Calculated properties

Formula & Case & Functional & Remark & Shortest adsorbate–surface O–Zr distance [Å] & Closest H···O hydrogen-bonding contact from adsorbate O-H to the acceptor O [Å] & Largest change in d(O–H) from the free to the adsorbed molecule [Å] & Largest change in d(C–O) from the free to the adsorbed molecule [Å] \\
\hline
tBuOH adsorbed on hydroxylated monoclinic ZrO2(-111), with 4.5 bridging OH per nm² & coverage 0.75 per nm², intact & r²SCAN+rVV10 & a bond of the surface opens & 2.29 & 1.56 & 0.058 & 0.018 \\